Simulation summary

Crystal & Space group & System & Method & Result & experiment \\
\hline
ordered W0.5Mo0.5O3 & - & 2D sheet, -2% uniaxial strain in its plane, at right angles to a shortest lattice vector & HSE06@PBE & theoretical min. direct gap 3.267 eV & - \\
rhombohedral C1 N4 Ta5 & R-3m & at 1.5 GPa & DFT-PBEsol & volume per atom 10.6 Å³ per atom & - \\
tetragonal ordered Mg0.5Zn0.5La3 & P4/mmm & - & PET-OMAD-S (machine-learned potential) & B0 34 GPa & - \\
19H-carborundum & P3m1 & +4.5% uniaxial strain along [0001] & DFT-PBE & theoretical E_gap 1.76 eV & unstrained SiC (6H, P63mc): band gap = 3.02 eV (298 K) \\
rhombohedral C2 Co1 Mn1 O6 & R-3 & - & DFT-PBE & magnetic moment per atom 0.20 μB/atom & - \\
Sc2O2Se & I4/mmm & - & MACE-MPA-0 (machine-learned potential) & elastic stiffness coefficient c44 4.14 GPa & - \\
trigonal Al1 In1 La1 N3 & P3m1 & - & DFT (LDA) & electron band mass 0.46 m0 & - \\
CsCl-type caesium bromide & - & - & DFT-PBEsol & volume per atom 38.1 Å³ per atom & - \\